{"compound": "trigonal TiSnPtS6", "space_group": "P3m1", "system": "+1.6% biaxial strain in the (0001) plane, other dimensions held", "method": "rev-vdW-DF2", "ΔE vs. the undeformed cell [meV atom⁻¹]": 5.727, "average in-plane normal stress (+ tensile, − compressive) [GPa]": 2.786}
{"compound": "CdPbTe2", "space_group": "P4/mmm", "method": "SG4", "bulk modulus B_0 [GPa]": 50}